Computed values

At the B3LYP-D4/C-PCM level, the fourth intermediate in the aqueous cleavage of the Si-Si bond of SiH(NH2)2-SiH3 (a cluster model of silicon-rich nitride) by water (3 further explicit waters, in pure water, associative path; at this point: with the bond broken and a new group on the center) shows a Si-Si distance (bond to the leaving group) of 4.425 Å. At the B3LYP-D4/C-PCM level, the second intermediate in the aqueous cleavage of the Si-Si bond of SiH(OSiH3)2-SiH3 (a cluster model of silicon's native oxide) by OH⁻ with N(CH3)4⁺ (3 further explicit waters, etchant at 1 mol/L, its parts already together, associative path; at this point: with the bond broken and a new group on the center) shows a Si-Si distance (bond to the leaving group) of 4.663 Å. According to B3LYP-D4/C-PCM, the first transition state in the aqueous cleavage of the Si-Si bond of SiHF-Si on an edge of a ten-atom cage cut from silicon and capped with H, as on a (100) face (a cluster model of silicon) by HF with H3O⁺ (3 further explicit waters, etchant at 1 mol/L, its parts already together, associative path; at this point: Si-F forms and H transfer) has a Si-Si distance (bond to the leaving group) of 2.350 Å, a magnitude of the imaginary frequency of 164 cm-1, a Si-F distance (forming bond) of 2.152 Å and an angle between the forming bond and the bond to the leaving group of 87 degrees. At the B3LYP-D4/C-PCM level, the second transition state in the aqueous oxidation of the Si-Si bond of SiH2F-SiH3 (a cluster model of silicon) by H2O2 with NH3 (3 further explicit waters, etchant at 1 mol/L, its parts already together, multistep oxidation; at this point: Si-O forms, Si-Si breaks, O-O breaks and H transfer) shows a Si-Si distance (bond to the leaving group) of 2.470 Å and a magnitude of the imaginary frequency of 410 cm-1. According to B3LYP-D4/C-PCM, the transition state in the aqueous cleavage of the Si-Si bond of SiH(SiH3)2-SiH3 (a cluster model of silicon) by HF (2 further explicit waters, etchant at 1 mol/L, direct path with no adduct; at this point: Si-F forms, Si-Si breaks and 3 H transfers) has a Si-Si distance (bond to the leaving group) of 3.252 Å, a magnitude of the imaginary frequency of 70 cm-1, a Si-F distance (forming bond) of 1.681 Å and an angle between the forming bond and the bond to the leaving group of 175 degrees. According to B3LYP-D4/C-PCM, the first intermediate in the aqueous cleavage of the Si-Si bond of Si(OH)3-Si(OH)3 (a cluster model of silicon) by OH⁻ (3 further explicit waters, etchant at 1 mol/L, associative path; at this point: adduct) has a Si-Si distance (bond to the leaving group) of 2.368 Å. According to B3LYP-D4/C-PCM, the earliest first-order saddle point in the aqueous OH⁻ cleavage of the Si-Si linkage of Si(SiH₃)(OH)₂-SiH₃, a cluster representing silicon (4 further explicit waters, etchant at 1 mol/L, associative path; at this point: Si-O forms) has a Si-Si distance (bond to the leaving group) of 2.347 Å, a magnitude of the imaginary frequency of 102 cm-1, a Si-O distance (forming bond) of 2.370 Å and an angle between the forming bond and the bond to the leaving group of 79 degrees. According to B3LYP-D4/C-PCM, the first transition state in the aqueous cleavage of the Si-Si bond of Si(OH)3-SiH2CH3 (a cluster model of carbon-doped silicon) by HF2⁻ (3 further explicit waters, etchant at 1 mol/L, associative path; at this point: Si-F forms and H transfer) has a Si-Si distance (bond to the leaving group) of 2.328 Å, a magnitude of the imaginary frequency of 150 cm-1, a Si-F distance (forming bond) of 2.317 Å and an angle between the forming bond and the bond to the leaving group of 76 degrees. According to B3LYP-D4/C-PCM, the second transition state in the aqueous cleavage of the Si-Si bond of SiH₂(SiH₃)-SiH₃ (a cluster model of silicon) by OH⁻ (1 further explicit water, etchant at 1 mol/L, associative path; at this point: Si-Si breaks) has a Si-Si distance (bond to the leaving group) of 2.889 Å and a magnitude of the imaginary frequency of 159 cm-1. According to B3LYP-D4/C-PCM, the first transition state in the aqueous cleavage of the Si-Si bond of Si(SiH3)F2-SiH3 (a cluster model of silicon) by HF2⁻ (2 further explicit waters, etchant at 1 mol/L, associative path; at this point: Si-F forms) has a Si-Si distance (bond to the leaving group) of 2.338 Å, a magnitude of the imaginary frequency of 78 cm-1, a Si-F distance (forming bond) of 2.251 Å and an angle between the forming bond and the bond to the leaving group of 79 degrees. At the B3LYP-D4/C-PCM level, the intermediate in the aqueous oxidation of the Si-Si bond of SiH2-Si on an edge of a ten-atom cage cut from silicon and capped with H, as on a (100) face (a cluster model of silicon) by H2O2 with NH3 (3 further explicit waters, etchant at 1 mol/L, its parts already together, multistep oxidation; at this point: adduct) shows a Si-Si distance (bond to the leaving group) of 2.366 Å, a Si-O distance (new bond) of 1.950 Å and an angle between the new bond and the bond to the leaving group of 85 degrees. At the B3LYP-D4/C-PCM level, the first transition state in the aqueous cleavage of the Si-Si bond of SiH(OH)-Si on an edge of a ten-atom cage cut from silicon and capped with H, as on a (100) face (a cluster model of silicon) by acid hydrolysis with H3O⁺ (3 further explicit waters, etchant at 1 mol/L, direct path with no adduct; at this point: Si-O forms, Si-Si breaks and H transfer) shows a Si-Si distance (bond to the leaving group) of 3.493 Å, a magnitude of the imaginary frequency of 45 cm-1, a Si-O distance (forming bond) of 1.692 Å and an angle between the forming bond and the bond to the leaving group of 170 degrees. According to B3LYP-D4/C-PCM, the fourth transition state in the aqueous cleavage of the Si-Si bond of Si(OH)3-SiF3 (a cluster model of silicon) by OH⁻ (3 further explicit waters, etchant at 1 mol/L, associative path; at this point: Si-O forms and 2 H transfers) has a Si-Si distance (bond to the leaving group) of 4.193 Å and a magnitude of the imaginary frequency of 638 cm-1. According to B3LYP-D4/C-PCM, the intermediate in the aqueous cleavage of the Si-Si bond of Si(OH)3-SiH2BH3⁻ (a cluster model of boron-doped silicon) by water (3 further explicit waters, in pure water, associative path; at this point: adduct) has a Si-Si distance (bond to the leaving group) of 2.370 Å. According to B3LYP-D4/C-PCM, the second intermediate in the aqueous cleavage of the Si-Si bond of Si(SiH3)(OH)2-SiH3 (a cluster model of silicon) by HF (6 further explicit waters, etchant at 1 mol/L, associative path; at this point: with the bond broken and a new group on the center) has a Si-Si distance (bond to the leaving group) of 4.140 Å, a Si-F distance (new bond) of 1.625 Å and an angle between the new bond and the bond to the leaving group of 132 degrees. At the B3LYP-D4/C-PCM level, the first reaction intermediate for HF₂⁻(aq) cleaving the Si-Si bond of Si(SiH₃)F₂-SiH₃ (a silicon cluster model) (4 further explicit waters, etchant at 1 mol/L, associative path; at this point: adduct) shows a Si-Si distance (bond to the leaving group) of 2.354 Å. At the B3LYP-D4/C-PCM level, the first transition state in the aqueous cleavage of the Si-Si bond of Si(OH)3-SiH(SiH3)2 (a cluster model of silicon) by OH⁻ (3 further explicit waters, etchant at 1 mol/L, associative path; at this point: Si-O forms and H transfer) shows a Si-Si distance (bond to the leaving group) of 2.338 Å, a magnitude of the imaginary frequency of 182 cm-1, a Si-O distance (forming bond) of 2.357 Å and an angle between the forming bond and the bond to the leaving group of 81 degrees. According to B3LYP-D4/C-PCM, the transition state in the aqueous oxidation of the Si-Si bond of SiH(OSiH3)2-SiH3 (a cluster model of silicon's native oxide) by H2O2 with HCl (3 further explicit waters, etchant at 1 mol/L, its parts already together, one-step oxidation; at this point: 2 Si-O bonds form, Si-Si breaks, O-O breaks and 3 H transfers) has a Si-Si distance (bond to the leaving group) of 2.412 Å, a magnitude of the imaginary frequency of 392 cm-1, a Si-O distance (forming bond) of 1.856 Å and an angle between the forming bond and the bond to the leaving group of 76 degrees. At the B3LYP-D4/C-PCM level, the intermediate in the aqueous oxidation of the Si-Si bond of SiF3-SiH2BH3⁻ (a cluster model of boron-doped silicon) by peracetic acid (3 further explicit waters, etchant at 1 mol/L, multistep oxidation; at this point: adduct) shows a Si-Si distance (bond to the leaving group) of 2.356 Å, a Si-O distance (new bond) of 1.839 Å and an angle between the new bond and the bond to the leaving group of 86 degrees. At the B3LYP-D4/C-PCM level, the third transition state in the aqueous cleavage of the Si-Si bond of SiH(OH)-SiH2 in the ring SiH(OH)(SiH2)4 (a cluster model of amorphous silicon) by OH⁻ (3 further explicit waters, etchant at 1 mol/L, associative path; at this point: H transfer) shows a Si-Si distance (bond to the leaving group) of 4.068 Å and a magnitude of the imaginary frequency of 1138 cm-1. According to B3LYP-D4/C-PCM, the first intermediate in the aqueous cleavage of the Si-Si bond of SiF₃-SiH₂OH (a cluster model of silicon) by F⁻ (3 further explicit waters, etchant at 1 mol/L, associative path; at this point: adduct) has a Si-Si distance (bond to the leaving group) of 2.347 Å.